Computed values

Crystal & Space group & Theory & Result \\
\hline
MgSO4 & Cmcm & DFT (r2SCAN) & elastic constant C$_{11}$ 233 GPa; elastic constant C$_{12}$ 53.9 GPa; elastic constant C$_{13}$ 48.9 GPa; elastic constant C$_{22}$ 141 GPa; elastic constant C$_{23}$ 28.2 GPa; elastic constant C$_{33}$ 105 GPa \\
La$_{2}$Y & P$\bar{3}$m1 & DFT (r2SCAN) & elastic constant C$_{11}$ 57.4 GPa; elastic constant C$_{12}$ 16.3 GPa; elastic constant C$_{13}$ 6.3 GPa; elastic constant C$_{33}$ 64.8 GPa; elastic constant C$_{44}$ 17.7 GPa; elastic constant C$_{14}$ -9.2 GPa \\
Mg2Si2As3P & C2 & DFT (r2SCAN) & elastic constant C$_{46}$ 4.6 GPa \\
CrNbMoO6 & C2/c & r2SCAN+U & elastic constant C$_{11}$ 364 GPa; elastic constant C$_{12}$ 167 GPa; elastic constant C$_{13}$ 175 GPa; elastic constant C$_{22}$ 387 GPa; elastic constant C$_{23}$ 161 GPa; elastic constant C$_{33}$ 279 GPa \\
C$_{8}$H$_{8}$Ag$_{2}$N$_{6}$O$_{11}$Zn & P$\bar{1}$ & r2SCAN+rVV10 & elastic constant C$_{24}$ -11.8 GPa; elastic constant C$_{25}$ -0.9 GPa; elastic constant C$_{26}$ 2.1 GPa; elastic constant C$_{34}$ -22.3 GPa; elastic constant C$_{35}$ -12.6 GPa; elastic constant C$_{36}$ -2.0 GPa \\
KYW2O8 & C2/c & DFT (r2SCAN) & elastic constant C$_{46}$ -16.4 GPa \\
Cs2CrCl4 & I4/mmm & r2SCAN+U+rVV10 & elastic constant C$_{11}$ 38.1 GPa; elastic constant C$_{12}$ 16.0 GPa; elastic constant C$_{13}$ 12.2 GPa; elastic constant C$_{33}$ 48.1 GPa; elastic constant C$_{44}$ 2.2 GPa; elastic constant C$_{66}$ 15.1 GPa \\
Ca(VO)$_{2}$(PO$_{4}$)$_{2}$·4H$_{2}$O & P1 & r2SCAN+U & elastic constant C$_{44}$ 22.9 GPa; elastic constant C$_{55}$ 27.0 GPa; elastic constant C$_{66}$ 39.1 GPa; elastic constant C$_{14}$ 0.9 GPa; elastic constant C$_{15}$ 1.0 GPa; elastic constant C$_{16}$ -0.5 GPa \\